At the r2SCAN+rVV10 level, the (0001) surface of BiGaS3 [P-3m1] (remark: about 1.1 eV more on a face of like energy) shows a semilocal IP of 5.21 eV and a χ (semilocal DFT) of 4.60 eV.